Simulation summary

Calculations on UGeTe(100) in I4/mmm (d_slab = 4.1 Å) with LDA yield a calculated electronic band gap of 0.00 eV.

With PBEsol, we obtain for KLi2SbSe4 in I-42m a compression modulus of 23 GPa.

Calculations on PtAu3(100) in I4/mmm (d_slab = 10.3 Å) with LDA (remark: doubtful: it includes the strain energy of another functional's geometry) yield a surface formation energy of 1.88 J m-2.

With r²SCAN, we obtain for the neutral Sb vacancy (V_Sb) (site 2 of 2) in In7PAs4Sb2 in P1 (28-atom host supercell, chemical potentials taken from the elemental phases) a formation energy of 2.49 eV.

Calculations on InGa4As4Sb(010) in Cm (d_slab = 4.1 Å) with PET-OMat-S (machine-learned potential) yield a surface formation energy of 0.39 J m-2.

With r²SCAN, we obtain for Mg6ZnIn2 in P-62m an average volume per atom of 21.4 Å3/atom.

Calculations on RhPt2Ge4(010) in C2/m (d_slab = 5.0 Å) with r²SCAN yield a work function of 4.68 eV.

Calculations on LaRuNiGa2 in P4/nmm with LDA yield an electronic density of states near the Fermi level (within about 0.2 eV) of 0.766 states/eV per atom.

With optPBE-vdW, we obtain for the neutral Mg vacancy (V_Mg) (6-fold site) in MgZnSnO4 in Cm (cell size N_atoms = 28) a net μ_spin per cell of 1.999 μB and a maximum atom-resolved spin moment of 0.635 μB.

Calculations on the neutral W vacancy (V_W) in Nb4WGe3 in C2/c (cell size N_atoms = 32) with PBEsol yield an electronic density of states near the Fermi level (within about 0.4 eV) of 0.598 states/eV per atom.

Calculations on a (010) surface slab of BeZnSe2 (~8 Å thick ({110} of the parent cubic lattice)) with PBEsol yield a CBM depth below vacuum of 3.13 eV.

Calculations on W3CrB4 in Imm2 with SG4 yield an electronic density of states near the Fermi level (within about 0.2 eV) of 0.442 states/eV per atom.

With LDA, we obtain for BaCa3Al8 in Cm an electronic density of states near the Fermi level (within about 0.4 eV) of 0.524 states/eV per atom.

Calculations on Fe-site Cu (Cu_Fe) in FeIr4 in C2/m (1-in-6 replacement) with PBEsol yield an electronic density of states near the Fermi level (within about 0.4 eV) of 0.950 states/eV per atom, an electron spin polarization in an energy window around E_F of 0.79 %, a net μ_spin per cell of 2.482 μB and a maximum atom-resolved spin moment of 2.413 μB.

With PBEsol, we obtain for Ni-site Ir (Ir_Ni) in L12 PtNi3 (1-in-24 replacement) an electronic density of states near the Fermi level (within about 0.4 eV) of 1.543 states/eV per atom, an electron spin polarization in an energy window around E_F of -41.77 % and a maximum atom-resolved spin moment of 0.748 μB.

With mBEEF, we obtain for Te substituting for At in BiSAt in P21/m (1 in 8) a net μ_spin per cell of 0.997 μB and a maximum atom-resolved spin moment of 0.247 μB.

With MACE-MPA-0 (machine-learned potential), we obtain for Zn-site Au (Au_Zn) in Hg3ZnS2Se2 in Cmm2 (1-in-4 replacement) a substitution energy of 1.60 eV.

With rMS-RPBEl, we obtain for Cd3Zn2SSe4 in Cm a calculated largest eigenvalue gap in the neighborhood of the Fermi level of 1.012 eV and a calculated HOMO-LUMO gap of 1.012 eV.

Calculations on a sheet of Nb2WMo2S10 with r²SCAN yield a work function of 6.06 eV.

Calculations on P substituting for S in Be2SSe in P-4m2 (1 in 16) with PET-OMat-S (machine-learned potential) yield a substitution energy of 2.00 eV.

With MACE-MPA-0 (machine-learned potential), we obtain for a neutral native S interstitial (S_i) in CdZn7S7Se in Pm (32-atom host supercell, chemical potentials taken from the elemental phases) (remark: doubtful) a formation energy of 1.81 eV.

Calculations on MgIr2Sn2 in P-3m1 with PET-OMat-S (machine-learned potential) yield a formation enthalpy of -0.31 eV/atom.

With r2SCAN+rVV10, we obtain for SnTe in Pnma a lattice parameter along the a axis of 12.22 Å, a b of 4.409 Å and a cell length c of 4.792 Å.

With PBEsol, we obtain for Pb2ZrSnO6 in R3 a longitudinal sound velocity v_l (polycrystalline) of 4.969 km/s, a transverse elastic wave velocity in the polycrystal of 2.734 km/s and a Debye temperature (elastic) of 377.4 K.

With LDA, we obtain for a neutral native Ga interstitial (Ga_i) in Ga5N4P in R3m (30-atom host supercell, chemical potentials taken from the elemental phases) (remark: doubtful: it includes the strain energy of another functional's geometry) a formation energy of 3.75 eV.

Calculations on Cs2HgF4(001) in I4/mmm (d_slab = 7.1 Å) with N12-SX yield a calculated direct gap E_g,dir of 5.082 eV.

With r²SCAN, we obtain for As-site Te (Te_As) in In6N2P3As in Cm (1-in-4 replacement) a lattice parameter along the a axis of 6.907 Å, a b of 12.03 Å, a cell length c of 6.890 Å, an average bond length at the dopant site (4 nearest neighbors) of 2.894 Å and a relative change in mean atomic volume of 1.215 %.

Calculations on La3PtCu(010) in C2/m (d_slab = 4.0 Å) with PBEsol yield a calculated electronic band gap of 0.00 eV.

Calculations on Pt-site Fe (Fe_Pt) in BaPt2 in Fd-3m (1-in-16 replacement) with PBEsol yield an electronic density of states near the Fermi level (within about 0.4 eV) of 0.557 states/eV per atom, an electron spin polarization in an energy window around E_F of -18.17 %, a net μ_spin per cell of 2.431 μB and a maximum atom-resolved spin moment of 2.729 μB.

With PBEsol+DMFT, we obtain for FeSi-type cobalt monosilicide a maximum PM-phase persistent d-shell moment of 0.055 μB and a max. instantaneous d moment of 1.314 μB.

Calculations on a neutral Nb-on-Ti antisite in Ti2NbAl9 in I4/mmm (48-atom cell, from the pure elements) with HSE06 (remark: doubtful: it includes the strain energy of another functional's geometry) yield a formation energy of -0.31 eV.

With PET-OMat-S (machine-learned potential), we obtain for Ru5Co(10-10) in R32 (d_slab = 4.0 Å) a surface formation energy of 2.99 J m-2.